Simulation summary

With v2-sregTM, we obtain for a (110)-oriented Ni3CuAl2 surface [No. 123] (t_film = 8.2 Å) a work function of 4.8 eV. With r2SCAN+SOC, we obtain for the (100) surface of RhPt5 [Cmmm] (9.7 Å film) a density of states within about 0.2 eV of the Fermi level of 1.626 states/eV per atom.